Calculated properties

PET-OMat-S (machine-learned potential) run on GaAl4BN6 in P3m1 finished: volume = 10.1 Å³ per atom
EAM (force field) run on MoTa3Co8 in P3m1 finished: volume = 13.0 Å³ per atom
PET-OMat-S (machine-learned potential) run on ordered SnS0.2Se0.4Te0.4 in Imm2, biaxial ε∥ = +1%, (100) plane finished: volume = 30.0 Å³ per atom
PET-OMAD-S+D3(BJ) (machine-learned potential) run on SnSSe in Cm, biaxial ε∥ = +2.4%, (100) plane finished: volume = 22.8 Å³ per atom